Calculated properties

When Ti5V2B12 in Immm is calculated with r2SCAN meta-GGA, the energy of formation is -1.06 eV per atom.